{"formula": "Ga5Al3P6As2", "sg": "Cm", "xc": "GGA-PBEsol", "remark": "doubtful", "mean electron effective mass [electron masses]": 0.39}
{"formula": "PbMnF₆", "sg": "P1̄", "case": "lattice fixed to that of MnSnF₆", "xc": "GGA-PBEsol", "remark": "doubtful", "mean electron effective mass [electron masses]": 1.53}
{"formula": "21R-SiC", "sg": "R3m", "case": "under +2.25% shear between [11̄00] and [112̄0]", "xc": "r2SCAN meta-GGA", "mean electron effective mass [electron masses]": 0.48, "measured": "unstrained SiC (phase not stated): electron mass = 0.6 m_e"}
{"formula": "Sb₆WO₁₂", "sg": "R3̄", "xc": "r2SCAN meta-GGA", "remark": "doubtful", "mean electron effective mass [electron masses]": 1.25}
{"formula": "ZrSSe", "sg": "P6₃mc", "case": "lattice fixed to that of SnSSe", "xc": "rev-vdW-DF2", "mean electron effective mass [electron masses]": 0.71}
{"formula": "HgInLaS₃", "sg": "Cmcm", "case": "+0.5% uniaxial deformation along [100]", "xc": "GGA-PBEsol", "mean electron effective mass [electron masses]": 0.48}
{"formula": "C22H24S2", "sg": "P-1", "xc": "mBEEF", "remark": "doubtful: the result may owe much to the strain of another method's geometry", "mean electron effective mass [electron masses]": 5.01}
{"formula": "TiCdO₃", "sg": "I4/mcm", "xc": "TASK", "remark": "doubtful", "mean electron effective mass [electron masses]": 0.82}
{"formula": "TeCl4", "sg": "I41/amd", "xc": "r²SCAN+D3(BJ)", "remark": "doubtful: two programs disagree under rev-vdW-DF2", "mean electron effective mass [electron masses]": 1.33}
{"formula": "TiAl₂O₅", "sg": "Pnnm", "case": "biaxial ε∥ = +3%, (010) plane", "xc": "GGA-PBEsol", "mean electron effective mass [electron masses]": 2.17}
{"formula": "Br₃F", "sg": "Cmc2₁", "xc": "sX-LDA", "mean electron effective mass [electron masses]": 0.91}
{"formula": "anatase HfO₂", "xc": "optB88-vdW", "mean electron effective mass [electron masses]": 0.60}
{"formula": "RbCsO₂", "sg": "C2", "case": "C2 site ordering, fraction of unlike pairs = 62%", "xc": "GGA-PBEsol", "mean electron effective mass [electron masses]": 1.03}
{"formula": "La₂Cs₂TeSe₃", "sg": "P3m1", "case": "biaxial ε∥ = +3%, (112̄0) plane", "xc": "r2SCAN meta-GGA", "remark": "doubtful", "mean electron effective mass [electron masses]": 0.63}
{"formula": "alpha-cristobalite SiO2", "sg": "P41212", "case": "+1.5% shear strain between [001] and [110]", "xc": "PBEsol+D3", "mean electron effective mass [electron masses]": 0.60, "measured": "SiO2 (amorphous): electron mass = 0.5 m_e (film, tunnelling effective mass, thermally grown thin oxide, Fowler-Nordheim tunnelling)"}
{"formula": "Ca2MnO3", "sg": "Immm", "case": "+2.4% uniaxial strain along [010]", "xc": "DFT-LDA", "mean electron effective mass [electron masses]": 1.54}
{"formula": "kesterite ZnCu₂SiS₄", "sg": "I4̄", "xc": "HSE12s", "mean electron effective mass [electron masses]": 0.25}
{"formula": "NaCl", "case": "biaxial ε∥ = +0.75%, (110) plane", "xc": "GGA-PBEsol", "mean electron effective mass [electron masses]": 0.39}
{"formula": "Rb₆O₂ClBr", "sg": "Cmmm", "xc": "TASK", "mean electron effective mass [electron masses]": 0.46}
{"formula": "N-Nb₂O₅", "sg": "C2/m", "case": "biaxial ε∥ = -3.6%, (001) plane", "xc": "r²SCAN+D3(BJ)-ATM", "remark": "doubtful: the cell isn't fully relaxed", "mean electron effective mass [electron masses]": 0.87, "measured": "Nb2O5 (α): electron mass = 4 m_e (oxygen-deficient, n-type, Seebeck effect)"}
{"formula": "GaYN₂", "sg": "R3̄m", "xc": "r²SCAN-L", "mean electron effective mass [electron masses]": 0.45}
{"formula": "ZnGa2O4", "sg": "Cmcm", "xc": "vdW-DF3-opt1", "mean electron effective mass [electron masses]": 0.20}
{"formula": "Ca₂RbCsSb₂", "sg": "P4mm", "case": "lattice fixed to that of CsRbCa₂Bi₂", "xc": "HSE06 hybrid DFT", "mean electron effective mass [electron masses]": 0.22}
{"formula": "CuAg₂PS₄", "sg": "Aem2", "xc": "r2SCAN meta-GGA", "mean electron effective mass [electron masses]": 0.23}
{"formula": "MnSbS₂Br", "sg": "C2/m", "xc": "GGA-PBEsol", "remark": "doubtful: the gap is so narrow that the bands may be inverted", "mean electron effective mass [electron masses]": 0.94}
{"formula": "GaSiO₃", "sg": "P3̄1m", "case": "under +1.5% shear between [11̄00] and [0001]", "xc": "r2SCAN meta-GGA", "mean electron effective mass [electron masses]": 0.41}
{"formula": "RbAlBiH", "sg": "P3m1", "xc": "SG4", "mean electron effective mass [electron masses]": 0.05}
{"formula": "TaYMgBaO₆", "sg": "F4̄3m", "xc": "rMS-RPBEl", "mean electron effective mass [electron masses]": 0.79}
{"formula": "CuSiO₃", "sg": "Pmma", "case": "biaxial ε∥ = -0.8%, (001) plane", "xc": "mBEEF", "remark": "not the ground state; doubtful", "mean electron effective mass [electron masses]": 2.53}
{"formula": "CsAu", "sg": "Pm-3m", "xc": "GGA-PBEsol", "mean electron effective mass [electron masses]": 0.22}
{"formula": "C22Br14", "sg": "C2/m", "xc": "r²SCAN+rVV10", "mean electron effective mass [electron masses]": 1.09}
{"formula": "GaAl₃O₄", "sg": "C2", "case": "biaxial ε∥ = -2%, (001) plane", "xc": "GGA-PBEsol", "remark": "doubtful", "mean electron effective mass [electron masses]": 0.84}